First-principles data

Compound; Symmetry; Case; observed; Theory; Remark; Result
rhombohedral Ni2AuAl4; R-3m, no. 166; -; -; r²SCAN; -; "density 6.439 g/cm³; mean distance to the nearest neighbour 2.436 Å; lattice constant a 3.818 Å; lattice constant c 25.88 Å; mean distance from the Au site to its 8 nearest neighbours 2.683 Å"
vacancy-ordered double perovskite Rb2SeBr6; Fm-3m; +1.2% uniaxial strain along [111]; -; r²SCAN; -; volume 33.5 Å³/atom
orthorhombic Y6Rh2Al5SnGe4; Amm2, no. 38; -; -; GGA-PBEsol; -; volume 19.5 Å³/atom
CoRuAg14; Cmmm; -; -; HSE12s; -; "density of states within about 0.4 eV of the Fermi level 0.250 states/eV per atom; spin polarisation near the Fermi level -3.36 %; largest spin moment on one atom 2.021 μB"
PuCo3; R-3m; +1.5% biaxial strain in the (0001) plane; -; LDA; doubtful; net moment 0.43 μB/atom
SiSSe; P21/c; +1% uniaxial strain along [001]; unstrained SiSSe (phase not stated): density 2.63 g/cm³ (orthorhombic, shock-synthesised); HSE06+D3; -; "lattice constant a 6.829 Å; lattice constant b 7.772 Å; lattice constant c 6.244 Å; density 2.930 g/cm³; mean distance to the nearest neighbour 2.175 Å; shortest distance from S to its first shell of neighbours 2.130 Å"
Li2MnSiSe4; I-42m; +2.25% biaxial strain in the (001) plane; -; r²SCAN; -; net moment 0.62 μB/atom
CdHgZn2Te4; Pm; -; -; CAM-B3LYP; -; calculated band gap 3.73 eV